Computed values

When the nitrogen-on-oxygen substitutional defect in InGaZnO₄ (amorphous, low density, 5.24 g/cm³) (original O-site coordination: Ga, Zn and In at 1.83, 1.98 and 2.05 Å, respectively) is calculated with HSE06 (remark: a learned potential made the glass; not checked against measurements, and a related check on crystals missed; the RPA puts such levels lower in energy; one site in one model), the trap depth E_c − E_t (1+/1-) is 1.42 eV.

We ran DD-PBE0 on a-In-Ga-O (In:Ga = 2:1) containing an H_i defect (structure 5, 180 atoms per cell) (remark: a learned potential made the glass; not checked against measurements) and found that its position of the (+1/-1) defect level below the bottom of the conduction band (energetically most favourable site for each charge, hydride centres only at -1) is -0.72 eV and its +1/-1 transition level depth below the conduction band edge, from the global-minimum site of each charge state is -0.53 eV.

When O-site N in amorphous In-Ga mixed oxide ([In]:[Ga] = 1:1) (original O-site coordination: 1 Ga + 3 In at 2.02, 2.09, 2.17 and 2.33 Å, respectively) is calculated with HSE06 (relaxed in HSE06) (remark: a learned potential made the glass; not checked against measurements, and a related check on crystals missed; one site in one model), the donor ionization energy (1+/0) is 1.23 eV, the trap depth E_c − E_t (0/1-) is 1.77 eV, the trap level E_t − E_v (1+/1-) is 1.40 eV, the trap level E_t − E_v (1+/0) is 1.67 eV and the acceptor ionization energy (0/1-) is 1.13 eV.

We ran DD-PBE0 on fluorine incorporated in place of oxygen in an amorphous oxide of In, Ga and Zn in the atomic ratio 3:1:1 (O site, original bond lengths 1.83 Å (Ga), 2.07 Å (In), 2.20 Å (In)) (remark: a learned potential made the glass; not checked against measurements; one site in one model; includes a lasting rearrangement of the glass) and found that its trap depth E_c − E_t (1+/1-) is -0.93 eV.